PBEsol run on K2MnI5Cl (space group I4mm, #107) finished: formation energy per atom = -1.06 eV/atom
PBEsol run on LaMn12 (space group I4/mmm, #139) (remark: doubtful) finished: formation energy per atom = 0.05 eV/atom